{"compound": "amorphous InGaZnO4 of low density (4.75 g/cm³)", "system": "O atom (neighbours Ga at 1.82 Å (which has 3 O), Ga at 1.84 Å (4 O), In at 2.27 Å (5 O); 3.22 Å from the defect) at an O vacancy (charge +1; the missing O was bonded to 1 In, 2 Ga and 1 Zn; nearest metals Ga at 1.9 Å, Ga at 2.1 Å, In at 2.3 Å, Zn at 2.5 Å and Ga at 2.9 Å)", "method": "r2SCAN", "remark": "not checked against measurements; a learned potential made the glass; this form is never the stable one in HSE06", "¹⁷O a_iso [MHz]": -63.6, "¹⁷O hyperfine principal value (smallest in magnitude) [MHz]": -51.8, "principal ¹⁷O hyperfine coupling constant of intermediate magnitude [MHz]": -52.8, "¹⁷O hyperfine principal value (largest in magnitude) [MHz]": -86.0}